Computed values

[DFT (r2SCAN)] Mo₂AlSi₃ (space group P4mm): absorptive part ε2 of the interband dielectric function averaged from 800 to 2500 nm = 11
[r2SCAN+U] Mn₂CrO₆ (space group P-31m): absorptive part ε2 of the interband dielectric function averaged from 800 to 2500 nm = 4.6